At the ωB97M-V//r2SCAN+rVV10 level, the ligand transfer F* + HBr → Br* + HF, which hands Br to a top Si atom (originally bonded to 3 O and 1 F) on F-covered α-cristobalite SiO2(101), 4.9 F per nm² (1.63 nm^2 surface supercell) (remark: r2SCAN+rVV10 missed its lab check on barriers) shows an activation barrier (from the adsorbed state) of 1.95 eV, a transition-state energy (relative to the separated reactants) of 1.72 eV, a reverse barrier (from the adsorbed products) of 1.34 eV and an overall barrier (largest rise from any state to a later one, desorption included) of 1.95 eV.